{"compound": "TiNbMnRu", "space_group": "P4mm", "method": "DFT-PBEsol", "density of states within about 0.2 eV of the Fermi level [states/eV per atom]": 0.323, "shear modulus (Hill average) [GPa]": 100.6, "Young's modulus (Hill average) [GPa]": 263.9, "elastic constant C11 [GPa]": 443.2, "elastic constant C12 [GPa]": 118.0, "elastic constant C13 [GPa]": 134.8}